Calculated properties

Task: estimate the rVV10 result for HfTiSe<sub>3</sub>S [C2].
Answer: cell volume per atom 23.5 Å3/atom

Task: estimate the DFT (PBEsol) result for LiZrRhGe [F-43m].
Answer: VRH shear modulus G 70.86 GPa, Young's modulus (Voigt–Reuss–Hill average) 183.4 GPa, C11 205.7 GPa, C12 120.2 GPa and C44 99.37 GPa

Task: estimate the DFT (r2SCAN) result for LaPtSbO<sub>6</sub> [P312] (ε<sub>biax</sub> = +1.6% in the (0001) plane, all other strains zero).
Answer: strain energy 8.571 meV atom⁻¹ and half-trace of the in-plane stress tensor (compression negative) 5.945 GPa

Q: What does hybrid DFT (HSE06) give for Ag<sub>2</sub>HgGeS<sub>4</sub> [I-4]?
A: The theoretical band gap is 1.57 eV.